First-principles data

| Formula | Symmetry | System | Functional | Remark | Result |
|---|---|---|---|---|---|
| HfTa$_{2}$C$_{2}$ | #71 | (010) facet, slab thickness = 4.3 Å | vdW-DF3-opt1 | - | average DOS within approximately ±0.2 eV of the Fermi level 0.629 states/eV per atom |
| SrCuAsF | P4/nmm | (100) surface, 10.2 Å film | PBEsol | - | average DOS within approximately ±0.2 eV of the Fermi level 0.318 states/eV per atom |
| Cu$_{8}$Ge | #139 | (100) facet, slab thickness = 7.6 Å | mBEEF | - | average DOS within approximately ±0.2 eV of the Fermi level 0.334 states/eV per atom |
| Y$_{4}$IrAg$_{3}$ | #123 | (110) facet, slab thickness = 4.9 Å | vdW-DF-C09 | - | average DOS within approximately ±0.2 eV of the Fermi level 0.759 states/eV per atom |
| Nb$_{8}$Pd | - | film with its surfaces parallel to the (001) planes, slab thickness ca. 14 Å, Miller indices {110} in the underlying cubic lattice, Ta substitution at the outermost Nb positions | HSE06 | - | average DOS within approximately ±0.2 eV of the Fermi level 0.803 states/eV per atom |
| ZrGaSe | #129 | - | rev-vdW-DF2 | - | average DOS within approximately ±0.2 eV of the Fermi level 0.511 states/eV per atom |
| RhPdO$_{2}$ delafossite | - | (10$\bar{1}$0) facet, slab thickness = 5.2 Å | rev-vdW-DF2 | - | average DOS within approximately ±0.2 eV of the Fermi level 0.636 states/eV per atom |
| Fe$_{4}$Al$_{3}$Si | #123 | - | PBEsol+SOC | - | average DOS within approximately ±0.2 eV of the Fermi level 0.950 states/eV per atom; maximum spin magnetic moment on a single atom 0.706 μ_B; largest absolute orbital contribution to an atom's magnetic moment 0.041 μ_B |
| YNiSiN | - | film with its surfaces parallel to the (100) planes, ~7 Å thick, indexed on the ordered crystal's axes, outermost Ni replaced by Co | SG4 | - | average DOS within approximately ±0.2 eV of the Fermi level 0.426 states/eV per atom |
| V$_{2}$Pd$_{3}$ | #63 | (001) facet, slab thickness = 8.7 Å | r2SCAN | - | average DOS within approximately ±0.2 eV of the Fermi level 1.098 states/eV per atom |
| TiTaB$_{3}$ | #63 | - | r2SCAN | - | average DOS within approximately ±0.2 eV of the Fermi level 0.154 states/eV per atom |
| Sr$_{2}$Cu$_{2}$Zn | #71 | (100) facet, slab thickness = 4.2 Å | r²SCAN+SOC | doubtful | average DOS within approximately ±0.2 eV of the Fermi level 0.489 states/eV per atom |